Calculated properties

monoclinic HfO2 (P21/c), Sn on Hf's site next to interstitial H, charge 0, spin 1/2, about C1 symmetry, nucleus: O with 3 Hf at 2.11 to 2.25 Å and 1 Sn at 2.18 Å, 2.18 Å from the atom with the most spin by r²SCAN on HSE06 geometries (remark: this charge is never the stable one) -> quadrupole coupling eQVzz/h of ¹⁷O -1.95 MHz, net spin on the atom (in its Voronoi cell) 0.045 electrons
freestanding (110)-oriented cubic Fm-3m ZrO₂ thin film with a thickness of 8 cation layers, H₂O coverage of 2 per 36 Å² on each side by LDA on r²SCAN+rVV10 geometries (remark: not checked against measurements; the film left that phase as it relaxed, and what it became depends on the search; sensitive to the arrangement of H) -> magnitude of the difference between its faces' vacuum levels 0.02 eV
bare Ru(0001), Cl atom (bonded to Si, and to Ru of the surface) of intact adsorbed SiCl2, coverage 0.99 per nm² by RPBE ΔSCF on r²SCAN+rVV10 geometries (remark: its lab check passed, but had no case like this; at best metastable, as a reacted form is lower) -> core-level Cl 2p3/2 binding energy (from the Fermi level, calibrated to one measured line) 198.76 eV
amorphous InGaZnO₄ with a surface OH density of 6.9 nm⁻², surface O atom (bonded to H and Ga, and to In of the adsorbate; donating an H bond to O; 1.9 Å below the adsorbate-free surface's top heavy atom; one of 2 alike) beside intact adsorbed InCl3, surface coverage 0.86 nm⁻² by r²SCAN on r²SCAN+rVV10 geometries (remark: one small patch, and a learned potential made the glass; the surface is metastable, as it has a lower form; partly dissociated, with a bond stretched by over 18%; a bond of the surface opens) -> Bader charge of O (ground state) -1.33 e, Bader charge of O (with the core hole, counting its charge) -0.84 e, range of the initial-state O 1s shifts over the like atoms (highest less lowest) 0.29 eV
Ni (Fm-3m), in shear on (111) along [11-2], other stresses relaxed by PBEsol -> distance between the Ni-Ni neighbours that the load stretches most (at 0% shear strain) 2.450 Å, distance between the Ni-Ni neighbours that the load stretches most (at 1.4% shear strain) 2.465 Å, distance between the Ni-Ni neighbours that the load stretches most (at 3.5% shear strain) 2.488 Å, distance between the Ni-Ni neighbours that the load stretches most (at 7% shear strain) 2.528 Å, distance between the Ni-Ni neighbours that the load stretches most (at 10.5% shear strain) 2.572 Å, distance between the Ni-Ni neighbours that the load stretches most (at 12.2% shear strain) 2.594 Å
amorphous SiO₂ with a methylated surface, used as a model of SiOCH, having 2.8 Si-CH₃ and 1.4 OH per square nanometer, inhibitor layer of ethanol (bound by EtOH → C2H5O* + H*, opening a bond of the surface), 0.7 molecules per nm² in a 1.45 nm² surface cell by r²SCAN+rVV10 (remark: one patch of a glass that a learned potential made; sensitive to the site; the slab may have a lower form; this layer may not form) -> highest occupied level of the slab (relative to vacuum) -7.09 eV, lowest unoccupied level of the slab (relative to vacuum) -1.10 eV
InAl₇N₈ (Cm), hafnium on the aluminum site (Hf_Al), ordered-alloy cell, site 4b, N coordination number 4, mean interatomic distance to these N atoms 1.89 Å by HSE06 (remark: a lower state may be missing; a further charge may be stable; this method missed its lab check) -> highest stable charge 1 e, lowest stable charge 0.00 e
clean molybdenum (110) surface, reaction [CH3S]* + MoCl5 → Cl* + [CH3S]MoCl4 at a full inhibitor layer of methanethiol (bound by MeSH → CH3S* + ½ H2; 7.8 per nm²), 1.54 nm² supercell, gas pressure 10 Pa by transition-state theory on rev-vdW-DF2//r²SCAN+rVV10 (remark: not checked against measurements; each molecule is taken to wait as the bound ion; from a constrained structure, not a true saddle; the adsorbed precursor is ionized, so this holds only at about one per cell; the separated products may be too high; with estimated vibrations) -> log10 of the net rate per site in s⁻¹, ignoring competing reactions (250 °C) -7.0, log10 of the net rate per site in s⁻¹, ignoring competing reactions (400 °C) -2.8, log10 of the net rate per site in s⁻¹, ignoring competing reactions (550 °C) -1.2
single water molecule incorporated molecularly or as two hydroxyl groups in amorphous indium gallium zinc oxide (In:Ga:Zn = 2:3:1), charge 0, as two hydroxyls, with O bonded to Zn at 2.03 Å, In at 2.17 Å, In at 2.49 Å, and O bonded to Zn at 2.00 Å, In at 2.18 Å, In at 2.29 Å by r2SCAN (remark: a learned potential made the glass) -> highest harmonic wavenumber of the defect's atoms, with the host held 3366 cm-1, mean Bader charge of that O -1.26 e
gas-phase reaction ZrCl3(Me-amd) → ZrCl2(Me-amd) + Cl, Me-amd: N,N'-dimethylacetamidinato by a collision-limit estimate on CCSD(T)//PBE0-D3(BJ) (remark: not checked against measurements) -> log10 of an upper bound on the high-pressure rate constant in s⁻¹ (200 °C) -34.1, log10 of an upper bound on the high-pressure rate constant in s⁻¹ (300 °C) -25.3, log10 of an upper bound on the high-pressure rate constant in s⁻¹ (400 °C) -19.1
Pca2₁ ZrO₂ with Ba on 6.25% and W on 6.25% of the cation sites, no applied stress, one SQS realization with cell contents Zr₂₈Ba₂W₂O₆₄ by r²SCAN+rVV10 (remark: linear only in small fields; functionals disagree widely) -> mean static permittivity (at fixed strain) 37.4, static permittivity along the long axis a (at fixed strain) 25.2, static permittivity along b (at fixed strain) 37.9, static permittivity along the polar axis c (at fixed strain) 49.1
YAu (Cmcm), axes a < c < b by RPBE + Boltzmann transport with electron-phonon scattering (remark: the same calculation in r2SCAN missed its lab check) -> phonon-limited resistivity at 295 K (along a) 25.9 μΩ cm, phonon-limited resistivity at 295 K (along b) 36.8 μΩ cm, phonon-limited resistivity at 295 K (along c) 28.1 μΩ cm, phonon-limited resistivity at 295 K (from the conductivity's mean over directions) 29.6 μΩ cm, electron mean free path at 295 K, as ρλ over the phonon-limited resistivity 5.27 nm
reaction Sc(CH3NC(CH3)NCH2)* → Sc* + CH3NC(CH3)NCH2* on Sc/Si-terminated ScSi(010) (axes c < a < b) by rev-vdW-DF2 (remark: the program warned about an electronic state) -> Sc-N distance in the transition state (breaking bond) 4.23 Å, magnitude of the transition state's imaginary frequency (rigid slab) 26 cm-1, net Bader charge on the adsorbate in the transition state -0.93 e, zero-point correction to the forward barrier -0.01 eV
amorphous In-Ga-Zn-O (In:Ga:Zn = 5:1:6), O atom (bonded to 1 In and 2 Zn at 1.93 to 2.09 Å), undefected host, quenched structure no. 3 by r2SCAN (remark: such values missed their lab check; a learned potential made the glass) -> quadrupole coupling C_Q of ¹⁷O -5.09 MHz, field-gradient asymmetry η 0.67
ionizing electron–FeBr(CO)₂ collision producing FeBr(CO) + CO⁺ + 2e in the gas phase by B2GP-PLYP-D3(BJ)//ωB97X-D3(BJ) (remark: not checked against measurements; a ground state's spin is unsure; spin-contaminated) -> thermochemical threshold energy at 0 K 14.52 eV
Si(100)-(2×1), with one H on each dimer atom, butanal adsorbed, 1.18 nm² cell by rev-vdW-DF2//r²SCAN+rVV10 (remark: not checked against measurements) -> molecular adsorption energy (negative if bound) -0.33 eV